## bare Mo(110), ordered monolayer of the carboxylic acid C13H23F3O2 (R-COOH → RCOO* + ½ H2, R = 12,12,12-trifluorododecyl), 4.09 molecules per nm², 2 per cell
rev-vdW-DF2 results
remark: not checked against measurements
surface work function prior to functionalisation: 4.84 eV

## bare Cu(111), ordered monolayer of the thiol C11H24OS (R-SH → RS* + ½ H2, R = 11-hydroxyundecyl), 4.55 molecules per nm², 1 per cell
r2SCAN+rVV10 on rev-vdW-DF2 geometries results
remark: not checked against measurements
surface work function prior to functionalisation: 4.96 eV

## unmodified gold (111), ordered monolayer of the thiol C2H6S (R-SH → RS* + ½ H2, R = ethyl), coverage 3.92 molecules nm⁻², 2 per surface cell
r2SCAN+rVV10 on rev-vdW-DF2 geometries results
remark: not checked against measurements; without the herringbone reconstruction
surface work function prior to functionalisation: 5.30 eV